Calculated properties

With r²SCAN, we obtain for monoclinic InRh3Ba2 (Cm, monoclinic) a volume per atom of 26.2 Å^3/atom. With HSE06, we obtain for the +2.5% strained C-terminated 3C-SiC(111) surface functionalized with ⅔ NC and ⅓ P a surface ionization potential of 10.3 eV and an electron affinity of 8.26 eV.